{"formula": "cubic Mo", "sg": "Im3̄m, no. 229", "case": "Cl_Mo-O_i pair, supercell of 108 sites, d_pair = 2.36 Å, no host neighbors in common, CN(O–Mo) = 5", "xc": "r2SCAN meta-GGA", "closest O-Mo contact [angstrom]": 1.99}